1. polar orthorhombic (Pca21) Hf0.5Zr0.5O2 with Sr on 3.12% of the cation sites and compensating vacancies on 1.56% of the O sites, (001) film at +3% biaxial strain, one quasi-random Zr16Hf15SrO63 cell, lowest unconstrained path found for polarization reversal in 32 formula units: HSE06 on r2SCAN+rVV10 geometries calculated band gap (at the transition state) 5.07 eV
2. monoclinic P21/c HfO₂ co-doped with La (3.12%) and V (3.12%) on the cation sublattice, fully relaxed Hf₃₀LaVO₆₄ supercell, one special quasi-random structure: HSE06 on r2SCAN+rVV10 geometries (remark: not checked against measurements) calculated band gap (counting any defect levels) 2.89 eV
3. anion-doped polar o-HfO₂ with 3.12% of the anion sites occupied by N and 1.56% of the O sites vacant as charge compensation, (111) film, biaxial strain of +2%, Hf₃₂O₆₁N₂ cell, uniform switching in which the structure passes through the tetragonal phase: HSE06 on r2SCAN+rVV10 geometries (remark: the tetragonal structure is distorted) calculated band gap (at the transition state) 5.08 eV
4. (Zn, Ge) co-doped layered hexagonal GaN with 12.5% Zn and 12.5% Ge on the cation sites, layers held flat, fully relaxed Ga₃₆Zn₆Ge₆N₄₈ supercell, one special quasi-random structure: HSE06 on r2SCAN+rVV10 geometries (remark: this method missed its lab check) calculated band gap (counting any defect levels) 2.05 eV
5. cadmium-doped ZnO, hexagonal BN-like polymorph with planarity enforced, 8.33% cation-site doping, 0% biaxial strain relative to the wurtzite phase's (0001) plane, one Zn₄₄Cd₄O₄₈ SQS cell: HSE06 on r2SCAN+rVV10 geometries (remark: this method missed its lab check) calculated band gap (counting any defect levels) 2.66 eV
6. Pca2₁ ZrO₂ with 6.25% Sc on cation sites and 3.12% H on anion sites, fully relaxed Zr₃₀Sc₂O₆₂H₂ supercell, one special quasi-random structure: HSE06 (remark: not checked against measurements) calculated band gap (counting any defect levels) 5.42 eV
7. SrZrO₃-based perovskite alloy with 1 Ga on the Zr sublattice and 1 F on the O sublattice per 8 formula units, relaxed to zero stress, lowest-energy configuration sampled, SG P1: DD-PBE0 on r2SCAN+rVV10 geometries (remark: not checked against measurements) calculated band gap 5.81 eV
8. polar orthorhombic (Pca21) Hf0.5Zr0.5O2 with Ca on 6.25% of the cation sites and compensating vacancies on 3.12% of the O sites, (001) film at -2% biaxial strain, one quasi-random Hf15Zr15Ca2O62 cell, uniform polarization reversal with the polar and spacer layers swapping roles: HSE06 on r2SCAN+rVV10 geometries calculated band gap (at the transition state) 5.24 eV
9. rock salt-type Zn₀.₆₇Mg₀.₃₃O:Ca (16.7% of cations), fully relaxed Zn₂₄Mg₁₆Ca₈O₄₈ supercell, one special quasi-random structure: HSE06 on r2SCAN+rVV10 geometries (remark: this method missed its lab check) calculated band gap (counting any defect levels) 3.86 eV
10. a 5-layer stack of InSe in AbbA BccB CaaC AbbA CaaC stacking, sites lettered from the bottom, anions in capitals: HSE06 on r2SCAN+rVV10 geometries (remark: not checked against measurements) calculated band gap 1.42 eV
11. polar orthorhombic (Pca21) Hf0.5Zr0.5O2 with Zn on 6.25% of the cation sites and W on 6.25% of the cation sites, stress-free, one quasi-random Hf14Zr14Zn2W2O64 cell: HSE06 on r2SCAN+rVV10 geometries (remark: not checked against measurements) calculated band gap (counting any defect levels) 3.95 eV
12. polar o-Hf₀.₅Zr₀.₅O₂ with 12.5% of the cations replaced by Eu and 3.12% of the O sites left vacant as compensation, fully relaxed Hf₁₄Zr₁₄Eu₄O₆₂ supercell, one special quasi-random structure: r2SCAN+rVV10 (remark: not checked against measurements; 4f levels left out) calculated band gap (counting any defect levels) 4.13 eV
13. Ba-doped antipolar orthorhombic Pbca Hf₀.₅Zr₀.₅O₂ with 6.25% Ba on the cation sites and 3.12% charge-compensating O vacancies on the O sites, on a (111) polar-phase template at 0% epitaxial strain, in its own energetically favored orientation, one Hf₁₅Zr₁₅Ba₂O₆₂ quasirandom configuration: HSE06 on r2SCAN+rVV10 geometries (remark: not checked against measurements) calculated band gap (counting any defect levels) 5.49 eV
14. monoclinic P21/c ZrO₂ co-doped with Sr (3.12%) and Mo (3.12%) on the cation sublattice, fully relaxed Zr₃₀SrMoO₆₄ supercell, one special quasi-random structure: HSE06 on r2SCAN+rVV10 geometries (remark: not checked against measurements) calculated band gap (counting any defect levels) 3.03 eV
15. (Al,Ta)-codoped HfO₂ in the non-polar Pbcn phase, with Al on 6.25% and Ta on 6.25% of cation sites, on a (001) polar-phase template at 0% epitaxial strain, in its own energetically favored orientation, one Hf₂₈Al₂Ta₂O₆₄ quasirandom configuration: LDA (remark: not checked against measurements) calculated band gap (counting any defect levels) 4.00 eV
16. Gd-doped antipolar orthorhombic Pbca HfO₂ with 6.25% Gd on the cation sites and 1.56% charge-compensating O vacancies on the O sites, on a (001) polar-phase template at +1% epitaxial strain, in its own energetically favored orientation, one Hf₃₀Gd₂O₆₃ quasirandom configuration: PBEsol (remark: not checked against measurements; 4f levels left out) calculated band gap (counting any defect levels) 3.94 eV
17. O-deficient, Pr-doped monoclinic ZrO₂ (P21/c), 12.5% of cation sites holding Pr and 3.12% of O sites empty for charge neutrality, fully relaxed Zr₂₈Pr₄O₆₂ supercell, one special quasi-random structure: HSE06 (remark: not checked against measurements; 4f levels left out) calculated band gap (counting any defect levels) 5.17 eV
18. wurtzite ZnO with Y on 4.17% of the cation sites and compensating vacancies on 2.08% of the cation sites, stress-free, one quasi-random Zn45Y2O48 cell: HSE06 (remark: this method missed its lab check) calculated band gap (counting any defect levels) 2.54 eV
19. Mg- and Ta-codoped o-ZrO₂ (Pca2₁), Mg at 6.25% and Ta at 12.5% of the cation sublattice, fully relaxed Zr₂₆Ta₄Mg₂O₆₄ supercell, one special quasi-random structure: HSE06 (remark: not checked against measurements) calculated band gap (counting any defect levels) 5.13 eV
20. wurtzite GaN with Sr on 8.33% of the cation sites and Si on 8.33% of the cation sites, stress-free, one quasi-random Ga40Sr4Si4N48 cell, uniform polarization reversal through the layered hexagonal structure: HSE06 on r2SCAN+rVV10 geometries calculated band gap (at the transition state) 2.36 eV
21. zb-GaN:Mg,Mo with Mg on 25% and Mo on 8.33% of cation sites, fully relaxed Ga₃₂Mg₁₂Mo₄N₄₈ supercell, one special quasi-random structure: r2SCAN+rVV10 (remark: the same calculation in HSE06 missed its lab check) calculated band gap (counting any defect levels) 0.90 eV
22. 4L GaS (AbbA/CaaC/AbbA/BccB), site letters run upward through the stack, cations lowercase and anions uppercase: r2SCAN+rVV10 (remark: not checked against measurements) calculated band gap 2.08 eV
23. Mg-doped antipolar orthorhombic Pbca Hf₀.₂₅Zr₀.₇₅O₂ with 3.12% Mg on the cation sites and 1.56% charge-compensating O vacancies on the O sites, fully relaxed Zr₂₄Hf₇MgO₆₃ supercell, one special quasi-random structure: PBEsol (remark: not checked against measurements) calculated band gap (counting any defect levels) 3.68 eV
24. SrTiO₃-based perovskite alloy with 1 Bi on the Sr sublattice and 1 Sc on the Ti sublattice per 8 formula units, one quasi-random cell, stress-free, space group R3: DD-PBE0 on r2SCAN+rVV10 geometries (remark: not checked against measurements) calculated band gap 3.96 eV
25. antipolar o-HfO₂ (Pbca) with 6.25% of cation sites occupied by Y and 6.25% by Nb, on a (001) polar-phase template at +2% epitaxial strain, in its own energetically favored orientation, one Hf₂₈Y₂Nb₂O₆₄ quasirandom configuration: r2SCAN+rVV10 (remark: not checked against measurements) calculated band gap (counting any defect levels) 3.47 eV
26. one-layer AgSbP₂S₆ sheet adopting the CuInP₂S₆ structure, polar input structure, geometry optimized: HSE06 on r2SCAN+rVV10 geometries (remark: not checked against measurements; it has no polar well) calculated band gap 2.40 eV
27. t-Hf₀.₇₅Zr₀.₂₅O₂:Y (P42/nmc) with 12.5% Y on the cation sublattice and 3.12% charge-compensating V_O on the O sublattice, fully relaxed Hf₂₁Zr₇Y₄O₆₂ supercell, one special quasi-random structure: HSE06 on r2SCAN+rVV10 geometries (remark: not checked against measurements) calculated band gap (counting any defect levels) 5.87 eV
28. coherent, periodic multilayer of rock-salt-type MgO and CaO with layers parallel to (111), 3 + 1 cation planes per period, cell relaxed to zero stress, R3̄m: LDA (remark: not checked against measurements) calculated band gap 4.24 eV
29. antiparallel bilayer of H-WTe2 on GaS in AbbA CbC stacking, stacking listed bottom to top, anions in uppercase, layers strained to a common in-plane lattice constant: LDA (remark: not checked against measurements) calculated band gap 1.02 eV
30. Ce-substituted Pca2₁ HfO₂, 12.5% of cation sites, (001)-oriented film at 0% epitaxial strain, biaxial, one Hf₂₈Ce₄O₆₄ special quasirandom structure, uniform switching through the Pbcm phase, oxygen ions passing through the cation planes: HSE06 on r2SCAN+rVV10 geometries calculated band gap (at the transition state) 3.78 eV
31. layered hexagonal (held flat) AlN with Mg on 8.33% of the cation sites and Hf on 8.33% of the cation sites, clamped to the wurtzite phase's (0001) plane at +2% biaxial strain, one quasi-random Al40Mg4Hf4N48 cell: r2SCAN (remark: the same calculation in HSE06 missed its lab check) calculated band gap (counting any defect levels) 2.41 eV
32. antipolar Pbca phase of Hf₀.₅Zr₀.₅O₂, on a (011) polar-phase template at -3% epitaxial strain, in its own energetically favored orientation, one Hf₁₆Zr₁₆O₆₄ quasirandom configuration: r2SCAN+rVV10 (remark: not checked against measurements) calculated band gap 4.53 eV